First-principles data

zinc-blende SiGe (space group F-43m), Fe-on-Si substitution, an ordered alloy, charge 0, spin 2, about C3v symmetry, nucleus: Ge with 3 Si at 2.39 to 2.40 Å and 1 Fe at 2.47 Å, 2.47 Å from the atom with the most spin by r2SCAN on HSE06 geometries (remark: a mean over unlike nuclei or directions) → integrated spin magnetization in the atom's Voronoi volume -0.034 electrons
ferroelectric t-PbTiO3(001) (P4mm) between (001)-oriented chromium plates with no voltage across them, 16 cation planes thick, ending in TiO2 below and PbO above, bcc Cr strained to fit the film, abrupt single-domain model, polarized toward the top interface by LDA on r2SCAN+rVV10 geometries (remark: not checked against measurements; carriers spilled into the film in r2SCAN+rVV10, so barriers and fields reflect a pinned band edge, not the interface) → out-of-plane E-field in the film (negative if depolarizing) -1.1 MV/cm
reaction of H2F3⁻(aq) with the low-k SiOCH model cluster Si(CH3)(OH)2-OSi(OH)3 that cleaves the Si–O bond, 3 additional explicit H₂O, etchant at 1 mol L⁻¹, associative reaction path by ωB97M-V/SMD//B3LYP-D4 (remark: this method missed its lab check) → Gibbs free energy barrier at 25 °C (largest rise from the reactants or any preceding minimum) 61.4 kJ/mol, log10 of the reaction rate per bond in 1/s from the Eyring equation at 25 °C with 1 M etchant 2.0, common logarithm of the per-bond second-order rate constant k2 in L mol⁻¹ s⁻¹ (Eyring theory, 25 °C, infinite dilution) 2.1
Al(N(CH3)2)I2 adsorbed on Al/Cu-terminated θ-CuAl2(101) by rev-vdW-DF2 (remark: this method missed its lab check) → chemisorption or physisorption energy (negative if bound) -2.31 eV, formation energy relative to Al(s), CH4(g), NH3(g), HI(g) and H2(g) -2.63 eV
3C-SiC (space group F-43m), Fe-on-Si substitution, 3C polytype, charge 0, spin 2, about C3v symmetry, nucleus: Si with 4 C at 1.88 to 1.90 Å, 3.09 Å from the atom with the most spin, mean of 3 alike by HSE06 (remark: may be spin-contaminated; the isotropic part lacks core polarization) → ²⁹Si HFC Axx (principal value of smallest magnitude) -7.92 MHz, ²⁹Si A-tensor principal component of second-largest magnitude -8.41 MHz, ²⁹Si principal hyperfine coupling constant of largest magnitude -10.3 MHz
MgF2(110), ligand transfer F* + AlCl2(CH3) → Cl* + AlFCl(CH3), which hands Cl to a top Mg atom (originally bonded to 5 F), 1.58 nm² cell by rev-vdW-DF2//r2SCAN+rVV10 (remark: not checked against measurements) → ΔE_ads before reaction (negative if bound) -1.93 eV
manganese-doped zinc blende ZnO, 25 at.% on the cation sublattice, zero stress, one Zn36Mn12O48 special quasirandom structure (SQS) by PBEsol (remark: not checked against measurements; an electronic state is unsure) → unit-cell dimension a 4.583 Å
ZrO2(-111) (monoclinic, clean surface), surface Zr atom (bonded to 5 O, and to O of the adsorbate; 1.1 Å below the adsorbate-free surface's top heavy atom) beside intact adsorbed EtCOOH, θ = 0.75 nm⁻² by HSE06 ΔSCF on r2SCAN+rVV10 geometries (remark: its lab check passed, but had no case like this; its calibration, in a metal, may not carry over; at best metastable, as a reacted form is lower; a bond of the surface opens; less sure for a transition metal in a compound) → BE(Zr 3d5/2) relative to E_vac of the surface prior to adsorption (single-line experimental calibration) 186.66 eV